r²SCAN run on Ta2Sn (P63/mmc) finished: volumetric mass density = 14.10 g/cc, average distance from each atom to its closest neighbor = 2.793 Å, a = 4.813 Å, c = 5.640 Å, mean first-shell distance at the Ta site = 3.028 Å
GGA-PBEsol run on LiO3Ta (Pm-3m, #221) (remark: doubtful) finished: directional harmonic mean hole mass ⟨1/m_h*⟩⁻¹ = 1.683 m_e
DFT-LDA run on In3Ga5Se5S3 (P3m1) finished: calculated E_g = 0.69 eV
GGA-PBEsol run on GePbSi (P-3m1, #164) finished: mean atomic volume = 25.9 Å^3/atom